- rhombohedral Pb<sub>2</sub>SeTe (space group #166): DFT (PBEsol) crystal density 8.370 g cm⁻³, mean nearest-neighbor separation 3.101 Å, cell parameter a 4.433 Å, c lattice constant 21.71 Å, mean distance d<sub>avg</sub> of the 6 nearest atoms from the Pb site 3.136 Å
- orthorhombic Zr<sub>3</sub>Hf<sub>5</sub>Si<sub>8</sub> (space group #25), at a pressure of 2 GPa: PET-OMat-S (machine-learned potential) V/N 17.7 A^3/atom
- tetragonal HfZrN<sub>2</sub> (space group #123): rev-vdW-DF2 minimum optical phonon frequency ω<sub>min</sub> at the Γ point (imaginary modes negative) 174.6 cm⁻¹
- AlInN2 (space group P3m1): DFT-LDA computed direct band gap 1.071 eV; vs lab value: Al0.5In0.5N (alloy, wurtzite, P63mc): optical gap = 2.56 eV (film, sputtered on sapphire, degenerate n-type 10^20-10^21 cm-3, Burstein-Moss shifted)